DFT results

crystal, symmetry, case, theory, remark, formation energy [eV/atom]
MgPb5Se6, #155, -, MACE-MPA-0 (machine-learned potential), -, -0.58
YSiGe, #187, P-6m2 order with 33% unlike pairs, r²SCAN+SOC, -, -0.51
ScSbRu2O6, #12, -, MACE-MPA-0 (machine-learned potential), -, -1.27
Mn2STe, #122, -, r2SCAN, not the ground state, -0.79